Relaxed structures from a DFT study of Sb on As's site at the As core of the perfect 60° dislocation in GaAs (F-43m)

They can include metastable forms and reference structures, such as a clean host or a free molecule. Learned potentials proposed many of the starting structures, and made any amorphous part.

The defect in the dipole's cell (As287Ga288Sb, charge +2), relaxed in r2SCAN:
576
Lattice="18.9511 -19.7375 -0.8986 22.6495 19.7375 0.508 0 0 16.0337" pbc="T T T"
As 24.825 -0.433 -0.227
As 23.014 -3.704 0.009
Ga 18.336 -2.875 -0.01
Ga 25.325 -2.87 0.013
Ga 23.184 -6.168 0.138
As 16.094 -3.749 0.079
As 20.639 -16.859 0.21
Ga 23.019 -16.019 0.205
As 23.188 -13.554 0.236
As 25.608 -10.27 0.23
Ga 20.931 -9.45 0.221
As 20.875 -6.988 0.159
As 27.96 -6.919 0.206
Ga 16.27 -6.191 0.219
As 30.338 -3.437 0.19
Ga 16.117 -16.037 0.266
As 16.277 -13.583 0.328
Ga 25.552 -12.762 0.25
Ga 18.581 -12.74 0.265
As 18.626 -10.283 0.267
Ga 27.956 -9.438 0.271
Ga 30.302 -5.993 0.272
Ga 14.072 -9.481 0.384
As 14.013 -7.058 0.386
Ga 11.641 -3.008 0.411
As 11.125 -0.635 0.378
As 11.789 -10.293 0.514
Ga 32.876 -2.743 0.495
Ga 9.479 -6.373 0.62
As 7.164 -7.053 0.726
As 40.423 -0.435 0.665
As 33.501 -0.322 0.742
Ga 35.909 0.44 0.695
As 9.471 -3.993 0.75
As 36.457 2.864 0.84
Ga 5.157 -2.877 0.875
Ga 1.191 0.442 1.046
Ga 32.141 3.967 1.01
Ga 34.447 7.04 0.962
As 5.66 -0.465 1.069
Ga 8.074 0.201 1.052
Sb 8.861 2.73 1.134
As 29.904 3.108 1.15
As 32.133 6.354 1.066
Ga 27.566 7.074 1.244
Ga 29.817 10.278 1.165
Ga 11.489 3.495 1.282
As 11.343 6.03 1.254
Ga 13.668 6.947 1.329
As 13.667 9.46 1.276
As 27.524 9.494 1.26
Ga 25.328 13.581 1.34
Ga 25.453 3.741 1.419
As 18.409 6.153 1.411
As 25.316 6.186 1.357
Ga 20.714 6.981 1.406
As 20.67 9.443 1.378
Ga 16.01 10.279 1.35
Ga 22.973 10.278 1.352
As 23.026 12.735 1.381
As 16.068 12.765 1.355
Ga 18.426 13.558 1.397
As 25.494 16.032 1.421
As 14.446 -0.536 1.547
As 16.263 2.839 1.468
As 23.216 2.859 1.511
Ga 18.564 3.688 1.497
As 18.623 16.023 1.46
Ga 20.994 16.864 1.465
Ga 16.679 0.392 1.668
Ga 23.625 0.419 1.735
As 21.365 -0.437 1.751
As 28.274 -0.36 1.776
As 19.516 -3.712 2.017
Ga 21.797 -2.878 1.982
As 26.605 -3.656 2.062
Ga 14.93 -2.921 2.064
Ga 28.952 -2.773 2.122
Ga 30.27 0.899 2.069
Ga 19.529 -16.022 2.22
Ga 22.04 -12.731 2.242
As 22.095 -10.265 2.228
Ga 24.425 -9.448 2.223
As 17.422 -7.01 2.224
As 24.39 -6.972 2.159
Ga 19.702 -6.168 2.154
Ga 26.719 -6.137 2.185
As 17.194 -16.885 2.259
As 19.71 -13.563 2.264
Ga 15.183 -12.73 2.345
As 29.12 -10.315 2.295
Ga 17.487 -9.458 2.274
As 31.478 -6.885 2.309
As 15.202 -10.295 2.375
Ga 12.873 -6.265 2.406
As 12.745 -3.852 2.393
Ga 10.643 -9.526 2.539
Ga 33.855 -6.123 2.455
As 34.015 -3.639 2.507
As 10.617 -7.129 2.599
Ga 36.449 -2.865 2.569
As 36.967 -0.433 2.689
Ga 39.346 0.418 2.677
Ga 6.074 -6.215 2.754
Ga 8.461 -3.12 2.807
Ga 32.57 0.725 2.789
As 6.155 -3.786 2.859
Ga 35.461 3.786 2.861
As 35.542 6.208 2.947
As 2.262 -0.413 3.048
As 33.171 3.081 2.984
As 9.034 -0.76 3.105
Ga 4.638 0.439 3.084
As 5.174 2.871 3.123
Ga 31 7.113 3.092
As 30.967 9.513 3.148
Ga 7.598 3.664 3.227
Ga 28.766 3.903 3.171
As 7.751 6.142 3.179
As 28.72 6.309 3.232
Ga 10.144 6.894 3.238
As 12.71 2.714 3.338
As 24.113 9.454 3.349
Ga 12.49 10.322 3.26
Ga 26.395 10.302 3.28
As 26.425 12.737 3.329
Ga 13.153 0.24 3.434
As 26.602 2.912 3.43
Ga 15.017 3.644 3.441
As 14.888 6.129 3.358
As 21.885 6.158 3.416
Ga 17.213 6.97 3.402
Ga 24.164 7.004 3.365
As 17.184 9.447 3.364
Ga 19.511 10.264 3.382
As 19.574 12.731 3.399
Ga 21.901 13.564 3.394
Ga 24.431 16.89 3.441
As 19.771 2.859 3.527
Ga 22.047 3.702 3.499
As 22.098 16.024 3.462
As 17.899 -0.441 3.719
Ga 20.163 0.412 3.716
Ga 27.048 0.495 3.728
As 24.825 -0.433 3.782
As 23.014 -3.704 4.017
Ga 18.336 -2.875 3.998
Ga 25.325 -2.87 4.022
Ga 23.184 -6.169 4.146
As 16.095 -3.749 4.088
As 20.626 -16.859 4.225
Ga 22.999 -16.02 4.224
As 23.187 -13.553 4.248
As 25.604 -10.256 4.245
Ga 20.931 -9.45 4.229
As 20.875 -6.988 4.167
As 27.96 -6.917 4.214
Ga 16.27 -6.191 4.227
As 30.338 -3.436 4.198
Ga 16.117 -16.037 4.274
As 16.276 -13.583 4.337
Ga 18.58 -12.74 4.273
Ga 25.548 -12.741 4.271
As 18.626 -10.283 4.275
Ga 27.956 -9.436 4.28
Ga 30.302 -5.992 4.281
Ga 14.072 -9.481 4.392
As 14.013 -7.058 4.395
Ga 11.646 -3.017 4.418
As 11.133 -0.646 4.382
As 11.789 -10.293 4.522
Ga 32.875 -2.743 4.504
Ga 9.482 -6.383 4.633
As 7.165 -7.055 4.735
As 40.42 -0.436 4.674
Ga 35.908 0.44 4.703
As 9.48 -4.005 4.766
As 33.501 -0.322 4.75
As 36.457 2.863 4.847
Ga 5.171 -2.858 4.886
Ga 32.141 3.966 5.018
Ga 34.447 7.039 4.97
As 5.706 -0.441 5.083
Ga 8.13 0.334 5.074
Ga 1.187 0.441 5.058
As 32.133 6.354 5.074
As 8.815 2.748 5.177
As 29.905 3.108 5.158
Ga 29.817 10.276 5.174
Ga 11.359 3.462 5.281
As 11.318 6.008 5.263
Ga 13.657 6.926 5.337
Ga 27.566 7.073 5.253
As 13.659 9.446 5.285
As 27.524 9.493 5.269
Ga 25.333 13.588 5.349
Ga 25.453 3.741 5.428
As 18.41 6.154 5.42
As 25.316 6.186 5.366
Ga 20.715 6.982 5.416
As 20.672 9.444 5.387
Ga 16.004 10.271 5.358
Ga 22.975 10.28 5.361
As 23.029 12.738 5.39
As 16.065 12.759 5.364
Ga 18.424 13.555 5.405
As 25.505 16.041 5.431
As 16.268 2.838 5.484
As 23.216 2.859 5.52
Ga 18.568 3.689 5.51
As 18.621 16.021 5.468
Ga 20.992 16.863 5.474
As 14.446 -0.536 5.558
Ga 16.68 0.39 5.678
Ga 23.625 0.42 5.744
As 21.365 -0.437 5.76
As 28.274 -0.36 5.784
As 19.517 -3.711 6.026
Ga 21.797 -2.878 5.99
As 26.605 -3.656 6.071
Ga 14.931 -2.921 6.074
Ga 28.952 -2.773 6.13
Ga 30.27 0.899 6.078
Ga 19.521 -16.021 6.233
Ga 22.038 -12.729 6.25
As 22.093 -10.263 6.238
Ga 24.422 -9.442 6.236
As 17.422 -7.009 6.232
As 24.388 -6.967 6.169
Ga 19.702 -6.167 6.162
Ga 26.719 -6.136 6.194
As 17.189 -16.884 6.27
As 19.707 -13.562 6.273
As 29.119 -10.316 6.303
Ga 17.486 -9.458 6.282
As 31.477 -6.888 6.316
Ga 15.182 -12.73 6.353
As 15.202 -10.295 6.383
Ga 12.875 -6.266 6.416
As 12.747 -3.853 6.404
Ga 33.854 -6.125 6.463
As 34.014 -3.64 6.515
Ga 10.645 -9.53 6.55
As 10.62 -7.133 6.611
Ga 36.448 -2.866 6.578
As 36.965 -0.434 6.698
Ga 39.343 0.418 6.686
Ga 6.077 -6.209 6.761
Ga 8.464 -3.095 6.8
Ga 32.57 0.725 6.798
As 6.162 -3.779 6.867
Ga 35.46 3.786 6.869
As 33.17 3.081 6.992
As 35.542 6.207 6.954
As 9.045 -0.728 7.1
As 2.266 -0.414 7.055
Ga 4.643 0.44 7.083
As 5.195 2.867 7.117
Ga 31 7.112 7.1
Ga 7.647 3.623 7.162
Ga 28.767 3.903 7.179
As 7.756 6.116 7.172
As 28.72 6.309 7.24
Ga 10.137 6.893 7.245
As 30.968 9.512 7.157
As 12.67 2.71 7.323
Ga 12.488 10.319 7.268
Ga 26.396 10.304 7.288
As 26.428 12.74 7.337
Ga 13.147 0.243 7.441
As 26.603 2.912 7.438
Ga 14.992 3.64 7.437
As 14.881 6.124 7.366
As 21.886 6.159 7.425
Ga 17.209 6.966 7.41
Ga 24.165 7.006 7.374
As 17.181 9.444 7.372
As 24.115 9.455 7.358
Ga 19.509 10.263 7.39
As 19.573 12.729 7.407
Ga 21.901 13.564 7.402
Ga 24.431 16.89 7.448
As 19.773 2.858 7.538
Ga 22.049 3.703 7.509
As 22.098 16.024 7.47
As 17.9 -0.441 7.729
Ga 20.164 0.411 7.725
Ga 27.048 0.495 7.737
As 24.825 -0.432 7.79
As 23.014 -3.701 8.025
Ga 18.337 -2.875 8.008
Ga 25.325 -2.869 8.03
As 16.096 -3.749 8.097
As 20.635 -16.859 8.227
Ga 23.015 -16.023 8.222
As 25.606 -10.268 8.246
Ga 20.928 -9.448 8.237
As 20.874 -6.986 8.176
As 27.959 -6.919 8.222
Ga 16.271 -6.191 8.236
Ga 23.182 -6.163 8.155
As 30.337 -3.437 8.206
Ga 16.111 -16.036 8.283
As 16.274 -13.582 8.346
As 23.187 -13.555 8.253
Ga 25.553 -12.759 8.268
Ga 18.578 -12.738 8.282
As 18.624 -10.281 8.284
Ga 27.954 -9.438 8.287
Ga 30.302 -5.994 8.289
Ga 14.074 -9.482 8.401
As 14.015 -7.06 8.404
Ga 11.644 -3.014 8.425
As 11.134 -0.641 8.397
As 11.791 -10.297 8.531
Ga 32.874 -2.744 8.512
Ga 9.478 -6.372 8.636
As 7.165 -7.052 8.743
As 40.422 -0.436 8.681
Ga 35.906 0.44 8.712
As 9.472 -3.99 8.764
As 33.499 -0.322 8.759
Ga 5.172 -2.855 8.893
As 36.453 2.863 8.857
Ga 32.141 3.966 9.027
Ga 34.448 7.036 8.979
As 5.707 -0.439 9.087
Ga 8.132 0.332 9.083
Ga 1.191 0.442 9.063
As 32.134 6.353 9.082
As 8.821 2.743 9.154
As 29.905 3.107 9.167
Ga 29.818 10.278 9.182
Ga 11.357 3.456 9.287
As 11.315 6.005 9.27
Ga 13.652 6.924 9.346
Ga 27.567 7.074 9.261
As 13.658 9.445 9.293
As 27.525 9.494 9.277
Ga 25.455 3.741 9.436
As 18.408 6.152 9.428
As 25.317 6.186 9.374
Ga 20.714 6.981 9.424
As 20.671 9.443 9.394
Ga 16.003 10.27 9.367
Ga 22.975 10.28 9.369
As 23.03 12.738 9.397
As 16.064 12.758 9.372
Ga 18.423 13.555 9.413
Ga 25.333 13.589 9.357
As 25.506 16.041 9.438
As 16.255 2.836 9.483
As 23.219 2.859 9.527
Ga 18.56 3.687 9.513
As 18.621 16.02 9.476
Ga 20.993 16.863 9.482
As 14.444 -0.536 9.565
Ga 16.678 0.39 9.686
As 21.366 -0.437 9.769
As 28.275 -0.36 9.792
Ga 23.626 0.419 9.752
As 19.517 -3.712 10.035
Ga 21.797 -2.878 10
As 26.605 -3.656 10.079
Ga 14.931 -2.92 10.081
Ga 28.952 -2.773 10.138
Ga 30.27 0.899 10.087
Ga 19.522 -16.021 10.233
As 22.093 -10.263 10.243
Ga 24.422 -9.441 10.235
As 17.422 -7.01 10.242
As 24.388 -6.967 10.173
Ga 19.702 -6.168 10.172
Ga 26.719 -6.136 10.201
As 17.189 -16.884 10.275
As 19.707 -13.562 10.279
Ga 22.037 -12.729 10.255
As 29.119 -10.317 10.311
Ga 17.486 -9.458 10.292
As 31.477 -6.888 10.325
Ga 15.182 -12.73 10.363
As 15.202 -10.295 10.393
Ga 12.875 -6.265 10.424
As 12.746 -3.852 10.41
Ga 33.854 -6.125 10.471
As 34.014 -3.64 10.523
Ga 10.645 -9.529 10.554
As 10.62 -7.132 10.61
Ga 36.448 -2.866 10.585
As 36.965 -0.434 10.705
Ga 39.343 0.418 10.692
Ga 6.076 -6.21 10.769
Ga 8.462 -3.094 10.806
Ga 32.57 0.725 10.807
As 6.16 -3.779 10.874
Ga 35.46 3.786 10.88
As 33.17 3.081 11.002
As 35.542 6.207 10.965
As 9.042 -0.728 11.112
As 2.267 -0.414 11.062
Ga 4.643 0.439 11.087
As 5.195 2.866 11.121
Ga 7.647 3.623 11.136
Ga 31 7.112 11.108
Ga 28.767 3.903 11.188
As 7.756 6.116 11.176
As 28.72 6.309 11.249
As 30.968 9.513 11.165
As 12.67 2.709 11.331
Ga 10.137 6.893 11.251
Ga 12.488 10.318 11.276
Ga 26.396 10.304 11.296
As 26.428 12.74 11.346
As 26.603 2.911 11.447
Ga 14.992 3.639 11.444
As 14.881 6.124 11.374
As 21.886 6.159 11.433
Ga 17.209 6.966 11.418
Ga 24.165 7.006 11.381
As 17.181 9.444 11.38
As 24.115 9.455 11.366
Ga 19.509 10.263 11.398
As 19.573 12.729 11.415
Ga 21.901 13.564 11.41
Ga 13.146 0.241 11.45
As 19.775 2.858 11.539
Ga 22.05 3.703 11.514
As 22.099 16.024 11.477
Ga 24.432 16.89 11.455
As 17.899 -0.442 11.736
Ga 20.164 0.411 11.732
Ga 27.048 0.495 11.745
As 24.825 -0.433 11.799
As 23.015 -3.704 12.034
Ga 18.336 -2.875 12.016
Ga 25.325 -2.87 12.039
As 16.094 -3.749 12.105
As 20.627 -16.859 12.23
Ga 23.001 -16.02 12.22
As 25.604 -10.255 12.248
Ga 20.931 -9.45 12.246
As 20.875 -6.988 12.185
As 27.96 -6.918 12.231
Ga 16.27 -6.19 12.244
Ga 23.184 -6.169 12.164
As 30.338 -3.436 12.215
Ga 16.117 -16.037 12.292
As 23.187 -13.553 12.257
Ga 18.58 -12.74 12.29
Ga 25.548 -12.739 12.263
As 18.626 -10.283 12.292
Ga 27.956 -9.436 12.295
Ga 30.302 -5.992 12.297
As 16.276 -13.583 12.354
Ga 14.072 -9.481 12.41
As 14.013 -7.057 12.413
Ga 11.644 -3.014 12.433
As 11.132 -0.642 12.406
As 11.788 -10.293 12.539
Ga 32.875 -2.743 12.52
Ga 9.48 -6.383 12.638
As 7.164 -7.055 12.75
As 40.42 -0.436 12.688
Ga 35.908 0.44 12.72
As 9.477 -4.005 12.76
As 33.501 -0.322 12.767
Ga 5.171 -2.859 12.902
As 36.457 2.863 12.866
Ga 32.141 3.967 13.036
Ga 34.447 7.04 12.988
As 5.704 -0.442 13.093
Ga 8.124 0.335 13.093
Ga 1.187 0.441 13.068
As 8.815 2.748 13.131
As 32.133 6.354 13.091
As 29.905 3.108 13.176
Ga 29.817 10.276 13.19
Ga 11.362 3.462 13.296
As 11.318 6.008 13.276
Ga 27.566 7.073 13.269
As 13.659 9.446 13.302
As 27.524 9.493 13.285
Ga 25.453 3.741 13.444
As 18.41 6.154 13.435
As 25.316 6.186 13.382
Ga 13.657 6.926 13.355
Ga 20.715 6.982 13.431
As 20.672 9.444 13.402
Ga 16.004 10.271 13.375
Ga 22.975 10.28 13.377
As 23.029 12.738 13.406
As 16.065 12.759 13.38
Ga 18.424 13.555 13.421
Ga 25.332 13.588 13.365
As 25.505 16.041 13.446
As 16.271 2.838 13.483
As 23.216 2.859 13.535
Ga 18.57 3.688 13.517
As 18.621 16.02 13.484
Ga 20.992 16.863 13.489
As 14.445 -0.535 13.574
Ga 16.679 0.39 13.694
As 21.365 -0.437 13.777
As 28.275 -0.36 13.801
Ga 23.625 0.419 13.761
As 19.517 -3.712 14.043
Ga 21.797 -2.879 14.008
As 26.605 -3.656 14.088
Ga 14.929 -2.92 14.09
Ga 28.952 -2.773 14.147
Ga 30.27 0.899 14.095
Ga 19.529 -16.022 14.246
Ga 24.425 -9.448 14.249
As 17.422 -7.01 14.25
As 24.39 -6.972 14.185
Ga 19.702 -6.168 14.18
Ga 26.719 -6.137 14.211
As 17.194 -16.885 14.285
As 19.71 -13.563 14.288
Ga 22.04 -12.731 14.263
As 22.095 -10.265 14.253
As 29.12 -10.315 14.319
Ga 17.487 -9.458 14.3
As 31.478 -6.885 14.333
Ga 15.183 -12.73 14.37
As 15.202 -10.295 14.4
Ga 12.872 -6.262 14.433
As 12.743 -3.849 14.422
Ga 33.855 -6.123 14.479
As 34.015 -3.639 14.532
Ga 10.643 -9.525 14.565
As 10.616 -7.127 14.623
Ga 36.449 -2.865 14.594
As 36.967 -0.434 14.714
Ga 39.346 0.418 14.702
Ga 6.075 -6.213 14.777
Ga 8.47 -3.123 14.802
Ga 32.57 0.725 14.815
As 6.161 -3.784 14.881
Ga 35.461 3.787 14.887
As 33.171 3.081 15.01
As 35.542 6.208 14.972
As 9.048 -0.766 15.095
As 2.261 -0.413 15.068
Ga 4.636 0.438 15.087
As 5.176 2.87 15.117
Ga 7.597 3.668 15.066
Ga 31 7.113 15.117
Ga 28.766 3.903 15.196
As 7.75 6.145 15.167
As 30.967 9.514 15.174
As 12.713 2.717 15.325
As 28.72 6.309 15.257
Ga 10.144 6.894 15.258
Ga 12.49 10.322 15.284
Ga 26.395 10.302 15.304
Ga 15.019 3.644 15.441
As 14.888 6.129 15.383
As 21.885 6.159 15.441
Ga 17.213 6.97 15.425
Ga 24.164 7.005 15.39
As 17.184 9.447 15.388
As 24.114 9.454 15.374
Ga 19.511 10.264 15.406
As 19.573 12.731 15.424
As 26.426 12.738 15.354
Ga 21.901 13.564 15.418
Ga 13.147 0.243 15.459
As 26.602 2.911 15.455
Ga 22.047 3.702 15.524
As 22.097 16.024 15.485
Ga 24.43 16.89 15.462
As 19.772 2.858 15.551
As 17.899 -0.441 15.745
Ga 20.164 0.412 15.74
Ga 27.048 0.495 15.754
